Calculated properties

hydroxylated α-cristobalite SiO2(101) (single silanols, 4.9 OH/nm²), C atom (in C16H42N4Zr; bonded to 3 H and C; one of 8 alike) of reacted Zr(NEt2)4 (turned into C16H42N4Zr (with H2 from the slab, on O)), adsorbed at an areal density of 0.61/nm² by r2SCAN on r2SCAN+rVV10 geometries (remark: other products may be lower) => Bader charge of C (ground state) 0.00 e, Bader charge of C (with the core hole, counting its charge) -1.12 e, adsorbate's gain of Bader electrons with the core hole (which overstates the charge transfer) 0.07, range of the initial-state C 1s shifts over the like atoms (highest less lowest) 0.50 eV